A Ga atom (bonded to 4 O; 2.73 Å from the defect) at an O vacancy (charge +2; the missing O was bonded to 1 In, 1 Ga and 2 Zn; nearest metals Zn at 1.6 Å, In at 2.3 Å, Zn at 2.3 Å, Ga at 2.7 Å and In at 3.4 Å) in amorphous InGaZnO4 (cooled at 270 K/ps) was studied in LAK on r²SCAN geometries (remark: such values missed their lab check; a learned potential made the glass), where its C_Q(⁷¹Ga) equals -21.2 MHz.